Simulation summary

- m-hafnium(IV) oxide, La-In pair (LaHf–InHf), charge -1, spin 1/2, about C1 symmetry, nucleus: O with 1 O at 2.12 Å and 3 Hf at 2.16 to 2.18 Å, with the most spin: HSE06 (remark: this charge is never the stable one) p-projected spin magnetization within the atom's PAW sphere 0.421 electrons